Calculated properties

Ti5Sb3P (P63/mcm); DFT (r2SCAN); density of states at the Fermi level with spin-orbit coupling 0.70 per eV per atom
W4Mn3 (P6/mmm); DFT (r2SCAN); density of states at the Fermi level with spin-orbit coupling 0.62 per eV per atom; atomization energy per atom with SOC 5.58 eV atom⁻¹
Zr2AuIn (I4/mmm); DFT (r2SCAN); density of states at the Fermi level with spin-orbit coupling 0.71 per eV per atom
HfGa7 (Fm-3m); DFT (r2SCAN); density of states at the Fermi level with spin-orbit coupling 0.38 per eV per atom
Ag3AuSn6 (P2_1/c); DFT (r2SCAN); density of states at the Fermi level with spin-orbit coupling 0.42 per eV per atom
Yb2CdSe4 (Fd-3m); r2SCAN+rVV10; density of states at the Fermi level with spin-orbit coupling 0.86 per eV per atom
LaPt2Al4Si (P4/nmm); DFT (r2SCAN); density of states at the Fermi level with spin-orbit coupling 0.38 per eV per atom; atomization energy per atom with SOC 5.17 eV atom⁻¹
Y11Sn10 (I4/mmm); DFT (r2SCAN); density of states at the Fermi level with spin-orbit coupling 0.59 per eV per atom